Calculated properties

Q: What does r²SCAN give for InB5AsSb5 (Cm, monoclinic)?
A: The mean bond length between the B site and its 4 nearest neighbours is 2.285 Å.

Task: estimate the r²SCAN result for InBAsSb (Pm, monoclinic).
Answer: mean bond length between the B site and its 4 nearest neighbours 2.292 Å